Calculated properties

- AgAu₃In [C2/c]: optB86b-vdW (remark: doubtful: it includes the strain energy of another functional's geometry) formation energy per atom -0.1 eV/atom
- MgZr6Sn [P-6m2]: LDA formation energy per atom -0.2 eV/atom
- LaPt₂PdSi₂ [P3̄m1]: r²SCAN+SOC formation energy per atom -1.0 eV/atom
- Zr₄Cu₂Au₂AlGa₃ [Cmm2]: r2SCAN formation energy per atom -0.5 eV/atom
- Si2C3 [Cm]: MACE-MPA-0 (machine-learned potential) formation energy per atom 0.3 eV/atom
- In6Al3GaP10 [C2]: SevenNet-0 (machine-learned potential) formation energy per atom -0.4 eV/atom
- GeBi₂S₄ [R3̄m], free-standing 2D crystal, 1 monolayer: HSE06 (remark: doubtful: it includes the strain energy of another functional's geometry) formation energy per atom -0.3 eV/atom
- Cd₃Hg₂Se₃S₂ [Cm]: HSE06 formation energy per atom -0.6 eV/atom
- LaZn₂GeC [Cmcm]: AM05 formation energy per atom 0.0 eV/atom
- pyrite-type RuO₂: PBEsol formation energy per atom -1.1 eV/atom; vs expt.: RuO2 (P42/mnm): formation enthalpy = -305 kJ/mol
- Si₈C₂SnGe₅ [Fmm2]: r2SCAN formation energy per atom 0.3 eV/atom
- Zr₂Ag₃PdSn₂ [Pn3̄m]: mBEEF formation energy per atom -0.3 eV/atom
- Sc₄Co₃RuC₈ [I4̄2m]: r2SCAN formation energy per atom -0.4 eV/atom
- Y₂Zn₆Ge₃ [P6̄2m]: SG4 (remark: doubtful: it includes the strain energy of another functional's geometry) formation energy per atom -0.4 eV/atom
- WV₂IrO₈ [Imm2]: r2SCAN (remark: doubtful) formation energy per atom -2.1 eV/atom
- MoRu₂Al [P4/mmm]: PBEsol formation energy per atom -0.3 eV/atom